First-principles data

According to DFT (r2SCAN), rhombohedral ordered In0.625Ga0.375As0.625Sb0.375 [No. 160] (+2.4% equibiaxial strain in (0001)) has a volume of 29.9 Å³/atom. At the r²SCAN+D3(BJ) level, 2H-NbS2 [P63/mmc] (+2% uniaxial strain along [11-20]) shows a volume of 19.3 Å³/atom. At the PET-MAD-S 1.6 (machine-learned potential) level, orthorhombic KGaTe2 (potassium gallium telluride) [No. 66] shows a volume of 36.3 Å³/atom. At the OFR2 level, tetragonal ScS4 (scandium sulfide) [No. 124] shows a volume of 19.6 Å³/atom.